First-principles data

Compound & System & Method & Remark & Result \\
\hline
Ti at the Σ5 symmetric tilt grain boundary on the (210) plane with [001] tilt axis in fcc Ir & one solute per 0.83 nm² of boundary area & r²SCAN & not checked against measurements; the fracture surfaces are metastable & free-surface segregation energy from a substitutional site in bulk Ir (negative if bound) (solute at its most stable site on either fracture surface) -0.29 eV \\
O at the coincidence interface of Ir(111) with Ta-terminated WC-type TaN(0001) & one solute atom per 1.02 nm², matched at 16:13 surface cells, rotated by 13.9°, TaN strained by 2.7% and 2.7% & r²SCAN & not checked against measurements; an idealized interface, with no sites tried inside the TaN; the host has moments that may be an artifact; the conductor would break within itself first & free-surface segregation energy from a substitutional site in bulk Ir (negative if bound) (solute on the TaN fracture surface) -7.58 eV \\
interfacial F in the Ir(111)/Si3N4(0001) coincidence interface (beta polymorph of Si3N4) & Γ = 1/1.60 atoms/nm², 25:3 interface supercell, twisted by 30°, Si3N4 lattice strained 3.2% and 3.2% & r²SCAN & not checked against measurements; an idealized interface, with no sites tried inside the Si3N4; may not be fully relaxed; includes a transfer of charge that parted faces wouldn't have & free-surface segregation energy from a substitutional site in bulk Ir (negative if bound) (solute on the Si3N4 fracture surface) -6.42 eV \\
O at the Ir(111)/TiN(111) coincidence interface with Ti-terminated TiN & Γ = 1/1.02 atoms/nm², 16:13 interface supercell, twisted by 13.9°, TiN lattice strained 0.8% and 0.8% & r²SCAN & not checked against measurements; an idealized interface, with no sites tried inside the TiN; the conductor would break within itself first & free-surface segregation energy from a substitutional site in bulk Ir (negative if bound) (solute on the Ir fracture surface) -3.75 eV \\
interfacial O in the Ir(111)/Al2O3(0001) coincidence interface (alpha polymorph of Al2O3, Al-terminated) & Γ = 1/0.77 atoms/nm², 3:1 interface supercell, twisted by 30°, Al2O3 lattice strained -1.1% and -1.1% & r²SCAN & not checked against measurements; an idealized interface, with no sites tried inside the Al2O3; the cell's two interfaces act on each other across the thin layer & free-surface segregation energy from a substitutional site in bulk Ir (negative if bound) (solute on the Ir fracture surface) -3.75 eV \\